Simulation summary

one-shot HSE06 on r²SCAN+rVV10 orbitals and geometries run on anatase TiO2 (112) (bulk I41/amd, free-standing slab, 6 cation layers), at +2% biaxial strain, bare (remark: not checked against measurements; these methods wrongly put other TiO2 phases below rutile) finished: energy relative to the bulk rutile (P42/mnm) phase without strain = 182.4 meV per cation, energy of the equally strained crystal that it was cut from relative to the bulk rutile (P42/mnm) phase without strain = -66.3 meV per cation